Calculated properties

tetragonal zircon bismuth orthovanadate in I4₁/amd, Si substituting for Bi (Si_Bi), on 1 of 6 sublattice sites
functional: HSE06
theoretical energy of the lowest unoccupied state relative to the highest occupied state: 2.551 eV
net μ_spin per cell: 1 μB
max. atomic spin moment ms: 0.950 μB

GaMoO₄ (110) in I4₁md, film thickness 4.6 Å
functional: HSE06
remark: doubtful: it includes the strain energy of another functional's geometry
surface energy γ: 0.95 J m-2

Cd3HgSe4 in Pmc21, neutral Hg interstitial, 32-atom cell
functional: HSE06
maximum displacement of a host atom from its unrelaxed position: 0.205 Å

GaZnZr₄ in I422, neutral native Zr interstitial (Zrᵢ), supercell size: 24 atoms
functional: r2SCAN+rVV10+SOC
density of states within about 0.4 eV of the Fermi energy: 0.797 states/eV per atom